{"compound": "Ag₃PO₄ (silver(I) phosphate)", "space_group": "Pnma", "measured": "Ag3PO4 (P-43n): formation enthalpy = -1.2804 eV/atom", "method": "DFT (r2SCAN)", "formation energy [eV per atom]": -1.22}
{"compound": "C₁₀H₁₀F₂CdN₆O₂", "space_group": "P-1", "method": "DFT-LDA", "remark": "doubtful: it includes the strain energy of another functional's geometry", "formation energy [eV per atom]": -0.50}
{"compound": "RbHg₂GaTe₄ (rubidium mercury gallium telluride)", "space_group": "I222", "method": "vdW-DF-cx", "remark": "doubtful", "hole mass (harmonic mean over directions) [m_e]": 1.104}
{"compound": "CaRuFeP₂ (calcium ruthenium iron phosphide)", "space_group": "I-4m2", "method": "PET-OMat-S (machine-learned potential)", "formation energy [eV per atom]": -0.85}
{"compound": "AsInPbCl6", "space_group": "P312", "system": "on the lattice of ScInPbCl6", "method": "DFT (r2SCAN)", "hole mass (harmonic mean over directions) [m_e]": 0.597}
{"compound": "double perovskite Ba₂CuOsO₆", "system": "biaxial ε∥ = -1.5%, (001) plane", "method": "DFT (PBEsol)", "volume [Å³ per atom]": 13.2}
{"compound": "intermetallic Ni₃AuSn₂", "space_group": "P6₃/mmc", "method": "DFT (r2SCAN)", "energy relative to the P6/mmm order with 67% unlike pairs [meV/atom]": -55.60}
{"compound": "In₇GaTe₃Se₅", "space_group": "P3m1", "system": "pressure: 1.5 GPa", "method": "r²SCAN+D3(BJ)", "volume [Å³ per atom]": 29.8}
{"compound": "PbCd₆Te₇ (lead cadmium telluride)", "space_group": "R3m", "method": "DFT (PBEsol)", "volume [Å³ per atom]": 35.8}
{"compound": "Lu₂Ni₃MnGe₄ (lutetium nickel manganese germanide)", "space_group": "P-4m2", "method": "MACE-MPA-0 (machine-learned potential)", "elastic constant C44 [GPa]": 46.98, "Poisson's ratio (Hill average)": 0.338, "longitudinal speed of sound in a polycrystal [km/s]": 4.170, "transverse speed of sound in a polycrystal [km/s]": 2.062, "elastic Debye temperature [K]": 273.0}
{"compound": "Ti₃Cr₂N₄ (titanium chromium nitride)", "space_group": "C2/m", "system": "pressure: 4 GPa", "method": "hybrid DFT (HSE06)", "theoretical band gap [eV]": 0.00}
{"compound": "Hf₃Pd₂Ni₂P₄ (hafnium palladium nickel phosphide)", "space_group": "Pm", "method": "DFT (r2SCAN)", "volume [Å³ per atom]": 15.4}